pristine RuAl(110), Cl atom (bonded to Al and 2 Ru of the surface) of reacted HfCl4 (split into Cl3Hf (on Al and Ru) and Cl (on Al and Ru)), coverage 1.00 per nm² by RPBE ΔSCF on r2SCAN+rVV10 geometries (remark: its lab check passed, but had no case like this; other products may be lower) => chlorine 2p3/2 electron binding energy below the Fermi level after calibration against a single experimental peak 198.89 eV
bare Si(100) p(2×2) surface with tilted dimers, Cl atom (bonded to Si, and to Si of the surface) of intact adsorbed Si2Cl6, coverage 0.85 per nm² by PBEsol ΔSCF on r2SCAN+rVV10 geometries (remark: its lab check passed, but had no case like this; at best metastable, as a reacted form is lower) => chlorine 2p3/2 ionisation energy referred to the adsorbate-free surface's vacuum level after calibration against a single measured line 204.92 eV
uncovered (111) face of aluminum, Cl atom (in Cl2MoO; bonded to Mo, and to Al of the surface) of the adsorbed product of the step MoO2Cl2 → MoOCl2* + O*, coverage 0.91 per nm² by PBEsol ΔSCF on r2SCAN+rVV10 geometries (remark: its lab check passed, but had no case like this; the product may have lower forms) => chlorine 2p3/2 electron binding energy below the Fermi level after calibration against a single experimental peak 198.86 eV
hydroxyl-terminated α-Al2O3(0001) at a bridging OH coverage of 15.3 nm⁻², Cl atom (in Cl5Si2; bonded to Si; accepting an H bond from O; Cl-Si 2.19 Å; one of 3 alike) of the adsorbed product of the step O-H* + Si2Cl6 → O-Si(SiCl3)Cl2* + HCl (SiCl3 = trichlorosilyl), coverage 0.73 per nm² by HSE06 ΔSCF on r2SCAN+rVV10 geometries (remark: its lab check passed, but had no case like this; the product may have lower forms) => chlorine 2p3/2 ionisation energy referred to the adsorbate-free surface's vacuum level after calibration against a single measured line 202.41 eV
bare β-Si3N4(0001), Cl atom (bonded to Si of the surface) of reacted SiCl4 (split into Cl3Si (on N and Si) and Cl (on Si)), coverage 0.67 per nm² by PBEsol ΔSCF on r2SCAN+rVV10 geometries (remark: its lab check passed, but had no case like this; the surface is metastable, as it has a lower form; other products may be lower) => chlorine 2p3/2 ionisation energy referred to the adsorbate-free surface's vacuum level after calibration against a single measured line 205.00 eV
(2×2) phase of fcc-site O on Ir(111) at 1/4 ML coverage, Cl atom (in ClSi; bonded to Si) of reacted SiH3Cl (split into ClSi (on Ir and O), 2 × H (on Ir) and OH (with O from the slab, with no bond to the surface)), coverage 0.98 per nm² by RPBE ΔSCF on r2SCAN+rVV10 geometries (remark: its lab check passed, but had no case like this; other products may be lower) => chlorine 2p3/2 electron binding energy below the Fermi level after calibration against a single experimental peak 198.80 eV
uncovered (0001) face of ruthenium, Cl atom (bonded to 3 Ru of the surface) of reacted SiMeCl3 (split into CH3Cl2Si (on Ru) and Cl (on Ru)), coverage 0.99 per nm² by PBEsol ΔSCF on r2SCAN+rVV10 geometries (remark: its lab check passed, but had no case like this; other products may be lower) => chlorine 2p3/2 electron binding energy below the Fermi level after calibration against a single experimental peak 198.98 eV
(101) surface of α-cristobalite SiO2 with a single-silanol density of 4.9 nm⁻², Cl atom (in AlClHO; bonded to Al) of the adsorbed product of the step O-AlCl2* + H2O → O-AlCl(OH)* + HCl (earlier: AlCl3 monomer binds at O-H and loses Cl as HCl), coverage 0.61 per nm² by PBEsol ΔSCF on r2SCAN+rVV10 geometries (remark: its lab check passed, but had no case like this; the product may have lower forms) => chlorine 2p3/2 ionisation energy referred to the adsorbate-free surface's vacuum level after calibration against a single measured line 205.15 eV
bare CoSi2(111) slab whose topmost trilayer is Si–Co–Si, Cl atom (bonded to Si and Co of the surface) of reacted BCl3 (split into BCl2 (on Co and Si) and Cl (on Co and Si)), coverage 0.91 per nm² by PBEsol ΔSCF on r2SCAN+rVV10 geometries (remark: its lab check passed, but had no case like this; other products may be lower) => chlorine 2p3/2 electron binding energy below the Fermi level after calibration against a single experimental peak 198.85 eV
clean monoclinic HfO2(-111) surface, Cl atom (bonded to Al, and to Hf of the surface) of intact adsorbed AlMe2Cl, coverage 0.76 per nm² by r2SCAN ΔSCF on r2SCAN+rVV10 geometries (remark: its lab check passed, but had no case like this) => chlorine 2p3/2 ionisation energy referred to the adsorbate-free surface's vacuum level after calibration against a single measured line 204.31 eV
Mo(110), with half a layer of O in threefold hollows (2×1), Cl atom (in ClH2Si; bonded to Si) of reacted SiH2Cl2 (split into ClH2Si (on O) and Cl (on Mo)), coverage 0.89 per nm² by PBEsol ΔSCF on r2SCAN+rVV10 geometries (remark: its lab check passed, but had no case like this; other products may be lower) => chlorine 2p3/2 electron binding energy below the Fermi level after calibration against a single experimental peak 199.98 eV
pristine NiSi(010) in the Pnma setting with b as the smallest lattice parameter, Cl atom (bonded to Si of the surface) of reacted MoCl5 (split into Cl4Mo (on Ni and Si) and Cl (on Si)), coverage 0.89 per nm² by r2SCAN ΔSCF on r2SCAN+rVV10 geometries (remark: its lab check passed, but had no case like this; the thin slab distorts; the surface is metastable, as it has a lower form; other products may be lower) => chlorine 2p3/2 electron binding energy below the Fermi level after calibration against a single experimental peak 198.46 eV
amorphous InGaZnO4 surface at a coverage of 6.9 OH per nm², Cl atom (bonded to Si) of intact adsorbed SiH2Cl2, coverage 0.86 per nm² by r2SCAN ΔSCF on r2SCAN+rVV10 geometries (remark: its lab check passed, but had no case like this; one small patch, and a learned potential made the glass; the surface is metastable, as it has a lower form; at best metastable, as a reacted form is lower) => chlorine 2p3/2 ionisation energy referred to the adsorbate-free surface's vacuum level after calibration against a single measured line 204.49 eV